{"compound": "trigonal Ca3Te2Se", "space_group": "P-3m1, No. 164", "method": "r²SCAN+rVV10 shifted to the HSE06 gap", "refractive index extrapolated to infinite wavelength": 2.38, "high-frequency dielectric constant": 5.64, "refractive index at a wavelength of 589 nm": 2.53, "zero-frequency electronic birefringence Δn(0)": 0.003, "Δn at 589 nm": 0.001, "photon energy at which the direct absorption coefficient reaches 1 μm⁻¹ [eV]": 3.35}